First-principles data

Within r2SCAN, triclinic RaAg2Au4 in P-1, #2 is found to have a ΔH_f of -0.34 eV atom⁻¹. Within r2SCAN, CoCr3Te6 in P-31c is found to have a ΔH_f of -0.31 eV atom⁻¹. Within r2SCAN+U, monoclinic Zn2Ti2O5 in C2/m, #12 is found to have a ΔH_f of -2.54 eV atom⁻¹. Within r2SCAN+U+rVV10, trigonal AuCr2SbO4 in P3, #143 is found to have a ΔH_f of -1.75 eV atom⁻¹. Within r2SCAN+U, ZnFeVO4 in Imma is found to have a ΔH_f of -2.03 eV atom⁻¹. Within vdW-DF-cx, cubic NaCdBi in F-43m, #216 is found to have a ΔH_f of -0.18 eV atom⁻¹. TiGa3Si2 in P6322 was studied in r2SCAN, where its ΔH_f equals -0.03 eV atom⁻¹. Within r2SCAN, rhombohedral Al2ZrN3 in R3m, #160 is found to have a ΔH_f of -1.63 eV atom⁻¹. CoWO3(SeO4) in P21 was studied in r2SCAN+U+rVV10, where its ΔH_f equals -1.43 eV atom⁻¹. orthorhombic SrLa2Cu3O7 in Pbam, #55 was studied in r2SCAN+U, where its ΔH_f equals -2.31 eV atom⁻¹. monoclinic Ga3S7 in Pc, #7 was studied in r2SCAN+rVV10, where its ΔH_f equals -0.58 eV atom⁻¹. monoclinic SrTiNb2N5 in P21/m, #11 was studied in r2SCAN, where its ΔH_f equals -1.38 eV atom⁻¹. monoclinic Ge5Se4S in C2/m, #12 was studied in r2SCAN+rVV10, where its ΔH_f equals -0.24 eV atom⁻¹. monoclinic BiCu3SnS4 in Cm, #8 was studied in r2SCAN+rVV10, where its ΔH_f equals -0.36 eV atom⁻¹. cubic Zr3FeCo2N in Fd-3m, #227 was studied in r2SCAN, where its ΔH_f equals -0.74 eV atom⁻¹. Within r2SCAN+rVV10, tetragonal LaYHfSe5 in P4/nmm, #129 is found to have a ΔH_f of -1.72 eV atom⁻¹.